At the r2SCAN level, Cd on Mo's site in Mo2C (Pbcn) (rich limits set by the pure elements or spontaneous vacancies, ignoring other compounds) (remark: not checked against measurements) shows a solution energy of Cd under Mo-rich conditions, relative to bulk Cd of 2.72 eV and a solution energy of Cd under C-rich conditions, relative to bulk Cd of 2.47 eV.
According to HSE06 (partly with r²SCAN force constants) + T-matrix and Boltzmann transport, a Sb substitutional on Zn (SbZn) in zincite (ZnO) (charge state +2, 1 unpaired electron, free-carrier scattering neglected, defect concentration 1×10²⁰ cm⁻³, directionally averaged) (remark: the same calculation in r2SCAN missed its lab check on dopants that give free carriers; leaves out scattering by the defect's spin or reorientation) has a LTC at 300 K with the defect modelled solely by its mass difference ΔM of 44.5 W/m·K.
At the HSE06 level, H_i at the Si$_3$N$_4$/GaN interface for both polarities of GaN (5.0 Å into amorphous Si$_3$N$_4$ from interface 1, Ga face (0001) of GaN against Si$_3$N$_4$, bonded to 1 N at charge +1 and to 1 Si at charge -1) (remark: one site in one model) shows an integrated spin density in charge state -1 of 0.00 μ_B, a nearest-neighbour distance of the H atom (H–Si), q = -1 of 1.508 Å and an IAO atomic charge of H for the defect in charge state -1 of -0.26 e.
According to RPBE//rev-vdW-DF2, HCl* + O* → OH* + Cl* on RuAl (110), mixed Al–Ru terminated surface (remark: the top lies below the separated reactants or products) has an activation barrier from reactants adsorbed at infinite separation of -0.04 eV.
At the r²SCAN+rVV10 on rescaled rev-vdW-DF2 geometries level, a layer of atomic O on the Si-terminated MnP-type RhSi(011) surface (axes b < a < c, 5.1 O atoms/nm²) (remark: the same calculation in rev-vdW-DF2 missed its lab check on pure metals; metastable, as a structure with a displaced host atom lies lower) shows a reaction energy per O atom for H$_2$O(g) → O* + H$_2$(g), negative if exothermic of -0.22 eV.
At the r2SCAN level, an In atom (neighbours O at 2.06, 2.10, 2.16 and 2.16 Å; nearest metal In at 3.18 Å; 2.01 Å from the defect) at an O vacancy (charge +1; the missing O was bonded to 2 In and 1 Ga; nearest metals In at 2.0 Å, Ga at 2.0 Å, In at 2.0 Å, In at 3.5 Å and In at 3.9 Å) in amorphous In-Ga-O with In:Ga = 2:1 (remark: a learned potential made the glass; the structure isn't a minimum in HSE06; it may ionize in a larger cell; this form is never the stable one in HSE06) shows an integrated s spin density within the atom's PAW sphere of 0.053 electrons, a p-projected spin density integrated over the atomic PAW sphere of 0.033 electrons and a d-orbital spin population in the atom's PAW sphere of 0.007 electrons.
According to r²SCAN on r²SCAN+rVV10 geometries, an N atom (in C11H24HfN3; bonded to 2 C and Hf; accepting an H bond from O) of reacted HfCp(NMe2)3 (turned into C11H24HfN3 (with H from the slab, on Hf and O)) on hydroxylated m-HfO$_2$(001) at a bridging OH coverage of 7.6 nm⁻² (coverage 0.95 × 10¹⁴ cm⁻²) (remark: other products may be lower) has a net Bader charge of the nitrogen atom in the ground state of -1.28 e, a final-state partial charge on N from Bader analysis, including the charge of the core hole of -1.20 e and an extra electrons in the adsorbate's Bader volumes with the core hole relative to the ground state (overestimate of charge transfer) of 0.18.
At the transition-state theory on RPBE level, one Co adatom at the triangular-microfaceted B step of the Ni(111) surface (remark: the same calculation in r2SCAN+rVV10 missed its lab check on barriers; the adatom is metastable, as it's lower once it enters or rearranges the surface; only a scale, as the barrier is under 3 kT) shows a terrace hopping rate per path at 250 °C of 2.6e+11 s⁻¹ and a terrace hopping rate per path at 400 °C of 4.3e+11 s⁻¹.